Computed values

| formula | case | functional | remark | surface stress along the cell's 5.90 Å edge (positive if tensile) [N/m] | surface stress perpendicular to the cell's 5.90 Å edge (positive if tensile) [N/m] | magnitude of the shear surface stress along the cell's 5.90 Å edge [N/m] |
|---|---|---|---|---|---|---|
| substrate-free TiO2 film (tetragonal rutile, P42/mnm) with (110) orientation and 4 layers of cations | 2×1 cell, with 1 × (O replaced by 2 F) on each face per 38 Å² cell | r2SCAN+rVV10 | not checked against measurements | 1.05 | 1.51 | 0.00 |